DFT results

Q: What does scalar-relativistic PBE0 give for an isolated Li⁰–Se⁰ atom pair (lowest electronic state found, relative to the separated-atom limit) (remark: not checked against measurements)?
A: The pair potential V(r) at r = 1.4 Å is 3.533 eV, the pair potential V(r) at r = 1.5 Å is 1.535 eV, the pair potential V(r) at r = 1.6 Å is 0.143 eV, the pair potential V(r) at r = 1.8 Å is -1.618 eV and the pair potential V(r) at r = 2 Å is -2.561 eV.

Task: estimate the GGA-PBEsol result for TlCu4S3 in P4/mmm (r2SCAN structure).
Answer: G/A (ballistic) across (001) 0.148 ×10¹⁵ S/m², G/A (ballistic) across (100) 0.330 ×10¹⁵ S/m², G/A (ballistic) across (110) 0.301 ×10¹⁵ S/m², G/A (ballistic) across (101) 0.312 ×10¹⁵ S/m² and G/A (ballistic) across (111) 0.293 ×10¹⁵ S/m²

Task: estimate the scalar-relativistic r2SCAN result for an isolated Ge⁰–Ir⁰ atom pair (lowest electronic state found, relative to the separated-atom limit) (remark: not checked against measurements).
Answer: pair potential V(r) at r = 0.8 Å 493.9 eV and pair potential V(r) at r = 0.9 Å 300.7 eV

Q: What does rev-vdW-DF2 give for adsorbed CH2NH2 on Si–Ti-terminated C54-TiSi2(131) (lattice constants ordered a < b < c)?
A: The net charge of the adsorbed species by Bader analysis is -0.59 e, the adsorbate-induced work function change, one adsorbate per 1.11 nm² is -0.69 eV and the highest harmonic wavenumber of the adsorbate is 3400 cm-1.

Task: estimate the scalar-relativistic MP2 result for an isolated pair of neutral K and Zn atoms (lowest electronic state found, head-on collision, by centre-of-mass energy) (remark: not checked against measurements).
Answer: closest-approach distance at 1 eV 2.490 angstrom, closest-approach distance at 3 eV 2.078 angstrom, closest-approach distance at 10 eV 1.606 angstrom, closest-approach distance at 30 eV 1.271 angstrom, closest-approach distance at 100 eV 0.963 angstrom and closest-approach distance at 300 eV 0.718 angstrom

Task: estimate the r2SCAN+rVV10 result for a 4-layer stack of BN in Ab Bc Ca Ac stacking (bottom-up stacking notation, uppercase anions).
Answer: separation of the closest atomic planes of layers 1 and 2 (numbered bottom to top) 3.277 angstrom, separation of the closest atomic planes of layers 2 and 3 (numbered bottom to top) 3.267 angstrom and separation of the closest atomic planes of layers 3 and 4 (numbered bottom to top) 3.289 angstrom

Q: What does HSE06-D3(BJ)//r2SCAN+rVV10 give for the reaction La(OiPr)2* + F* → La vacancy + LaF(OiPr)2(g) at a top La atom (originally bonded to 9 F) on LaF3 (0001) (periodic surface cell, 1.33 nm² in area) (remark: not checked against measurements)?
A: The energy change on desorption of the etch product is 6.49 eV.

Task: estimate the ωB97M-V/SMD//B3LYP-D4 result for aqueous-phase Si–Si bond scission by water (aided by H3PO4) in the SiH2(SiH3)-SiH3 cluster model of Si (extra explicit H2O: 3, etchant: 1 mol/L, pathway: direct, no adduct) (remark: this method missed its lab check).
Answer: largest free energy barrier at 25 °C measured from the reactants or any preceding minimum 143.0 kJ mol⁻¹, log10 of the Eyring rate constant per bond (s⁻¹) at 25 °C and 1 M etchant -12.3 and common logarithm of the per-bond second-order rate constant k_2 in L mol⁻¹ s⁻¹ (Eyring theory, 25 °C, infinite dilution) -12.3

Q: What does r2SCAN+rVV10//rev-vdW-DF2 give for the reaction NH3* + F* → NH2* + HF* on Si-terminated hexagonal MoSi2(10-11) (remark: not checked against measurements)?
A: The Δ_rE for separately adsorbed species is 0.79 eV.

Task: estimate the transition-state theory on optB88-vdW//r2SCAN+rVV10 result for the reaction OH* + PhPO3H2 → C6H6O3P* + H2O (PhPO3H2 = phenylphosphonic acid) on methylated amorphous SiO2 with 2.8 Si-CH3/nm² and 1.4 OH/nm² (model of SiOCH) (surface cell area 1.45 nm², p = 10 Pa) (remark: r2SCAN+rVV10 missed its lab check on sticking probabilities; one patch of a glass that a learned potential made; the slab may have a lower form).
Answer: log10 of the net rate per site in s⁻¹ at 150 °C, ignoring competing reactions -10.4, log10 of the net rate per site in s⁻¹ at 250 °C, ignoring competing reactions -6.3, log10 of the net rate per site in s⁻¹ at 350 °C, ignoring competing reactions -5.4 and log10 of the net rate per site in s⁻¹ at 450 °C, ignoring competing reactions -4.9

Task: estimate the r²SCAN result for wurtzite AlN with In on 25% of the cation sites, with the dopants filling whole columns along c (stress-free, Al36In12N48 cell) (remark: not checked against measurements).
Answer: cell parameter a 3.214 angstrom and c-axis lattice constant 5.162 angstrom

Task: estimate the r2SCAN+rVV10 result for Mo(CO)6 adsorbed on bare tungsten(110) (1.13 nm² of surface per supercell) (remark: the adsorbed molecule has a nearly broken bond).
Answer: non-dissociative adsorption energy (negative if bound) -5.52 eV

Task: estimate the r2SCAN+rVV10 result for polar orthorhombic (Pca21) ZrO2 with Gd on 6.25% of the cation sites and compensating vacancies on 1.56% of the O sites ((001) film at +3% biaxial strain, one quasi-random Zr30Gd2O63 cell, uniform polarization reversal with oxygen crossing the cation planes, through Pbcm) (remark: this method missed its lab check; real films switch at far lower fields).
Answer: E_c,int from the path's maximum slope, forward direction 14.7 MV/cm and backward intrinsic coercive field (maximum-slope estimate from the switching path) 13.6 MV/cm

Task: estimate the transition-state theory on ωB97M-V//r2SCAN+rVV10 result for the reaction imidazole → N2C3H3* + H* (by N-H scission) on amorphous Al2O3 with 7.2 OH per nm² (1.11 nm² cell, gas at 10 Pa) (remark: r2SCAN+rVV10 missed its lab check on sticking probabilities; one patch of a glass that a learned potential made; the slab has a lower form; with estimated vibrations).
Answer: log10 of the rate constant from the adsorbed state in s⁻¹ at 250 °C -5.1

Task: estimate the LC-ωPBE-D3(BJ)/SMD//B3LYP-D4 result for the aqueous cleavage of the Si-O bond of Si(CH3)(OH)2-OSiH3 (a cluster model of a low-k organosilicate) by HF with acetic acid (3 further explicit waters, etchant at 1 mol/L, its parts already together, associative path) (remark: this method missed its lab check; the change with temperature is unreliable).
Answer: lg(k/s⁻¹) per bond from Eyring theory at 80 °C and c(preassociated etchant) = 1 mol/L 2.1

Q: What does LAK ΔSCF on r2SCAN geometries give for an In atom (neighbours O at 2.00, 2.06, 2.10, 2.18 and 2.33 Å; nearest metal In at 3.24 Å; 2.87 Å from the defect) at interstitial H (charge +1; as a hydroxyl; nearest metals In at 2.5 Å, In at 2.6 Å, In at 2.7 Å, In at 2.9 Å and In at 3.0 Å) in a-In-Zn-O (cation ratio In:Zn = 5:1) (remark: not checked against measurements; a learned potential made the glass; without the cell's charged background, about 0.2 eV higher per unit of positive charge)?
A: The E_B(In 3d) − ⟨E_B(In 3d, defect-free film)⟩ is 0.16 eV.

Task: estimate the r²SCAN result for AlN in the NaCl (B1) structure containing 50% indium on the metal sites (cell and ions relaxed to zero stress, single Al24In24N48 SQS cell) (remark: not checked against measurements).
Answer: cell parameter a 4.410 angstrom

Q: What does r2SCAN ΔSCF on r2SCAN+rVV10 geometries give for a surface Ni atom (bonded to H and 4 Si, and to Si of the adsorbate; 0.2 Å above the adsorbate-free surface's top heavy atom) beside reacted trisilylamine (split into H7NSi3 (on Ni and Si), H (on Si) and H (on Ni)) on clean NiSi(010) (Pnma setting, b the shortest axis) (surface concentration Γ = 0.89 nm⁻²) (remark: its lab check passed, but had no case like this; the thin slab distorts; the surface is metastable, as it has a lower form; other products may be lower)?
A: The nickel 2p3/2 core-electron binding energy shift (ΔCEBE) from the same level in the substrate is 0.10 eV, the initial-state contribution to the Ni 2p3/2 core-level shift relative to the substrate peak is 0.13 eV and the ΔBE_final(Ni 2p3/2) vs. substrate peak is -0.03 eV.

Task: estimate the transition-state theory on optB88-vdW//r2SCAN+rVV10 (no better than guessing on published processes) result for the initial uptake of (1,3-cyclohexadiene)(p-cymene)ruthenium after the inhibitor aniline (100 Pa; a full layer wherever it stays) on bare Ru(0001) versus amorphous SiO2 with 4.1 OH per nm² (precursor at 10 Pa) (remark: r2SCAN+rVV10 missed its lab check on sticking probabilities; first steps on ideal surfaces, not a film's selectivity; one patch of a glass that a learned potential made; the limits are for a further step that takes 1 s or no time; the slab has a lower form; this approach missed its lab check on selectivity; uptake on Ru(0001) may be too high; uptake on SiO2 may be too low).
Answer: lower limit of the common logarithm of the Ru(0001)-to-SiO2 uptake-rate ratio at 150 °C -1.3, lower limit of the common logarithm of the Ru(0001)-to-SiO2 uptake-rate ratio at 250 °C -2.3, lower limit of the common logarithm of the Ru(0001)-to-SiO2 uptake-rate ratio at 350 °C -2.6, upper bound on log10 of the uptake-rate ratio, Ru(0001) to SiO2, at 150 °C 2.8, upper bound on log10 of the uptake-rate ratio, Ru(0001) to SiO2, at 250 °C 4.9 and upper bound on log10 of the uptake-rate ratio, Ru(0001) to SiO2, at 350 °C 5.7

Q: What does HSE give for interstitial Cr in anatase TiO2 in I41/amd (remark: a lower state may be missing; this method missed its lab check on levels)?
A: The emission FWHM at 300 K for hole capture in charge state +3 is 0.79 eV.

Q: What does r²SCAN give for Fd-3m Si_(1−x)Sb_x with x = 1.56% (7.7×10²⁰ substitutional Sb atoms per cm³) (periodic charge-neutral doping, pristine r2SCAN lattice constants, SOC not included) (remark: not checked against measurements)?
A: The ε_F − ε_c for rigid undoped-host bands at matched electron concentration is 0.237 eV and the D(E_F) for rigid bands of the pure host at matched electron density is 6e+21 per eV per cm³.

Q: What does HSE06 on r2SCAN geometries (VASP) give for Bi on Si's site at the extrinsic stacking fault on (111) in Si in Fd-3m (charge +1) (remark: not checked against measurements)?
A: The segregation energy at the site closest to the fault plane (negative = bound) is 0.007 eV and the segregation energy at the lowest-energy site near the fault (negative = bound) is -0.065 eV.

Task: estimate the r2SCAN ΔSCF result for a Ga atom (neighbours O at 1.81, 1.84 and 1.88 Å; H at 1.59 Å; nearest metal Ga at 2.81 Å; 1.59 Å from the defect) at interstitial H (charge -1; as H on metal; nearest metals Ga at 1.6 Å, Ga at 2.1 Å, Zn at 3.3 Å, In at 3.3 Å and Ga at 3.3 Å) in amorphous-phase InGaZnO4 (remark: not checked against measurements; a learned potential made the glass; usually not the lowest form at this charge; without the cell's charged background, about 0.2 eV higher per unit of positive charge).
Answer: E_B(Ga 2p) − ⟨E_B(Ga 2p, defect-free film)⟩ -0.39 eV

Task: estimate the r2SCAN with semicore states result for an O atom (bonded to 2 In and 2 Ga at 1.91 to 2.37 Å) in a-In-Ga-O (cation ratio In:Ga = 3:1) (melt-quench model no. 3, without defects) (remark: such values missed their lab check; a learned potential made the glass).
Answer: nuclear quadrupole coupling constant C_Q of ¹⁷O 3.28 MHz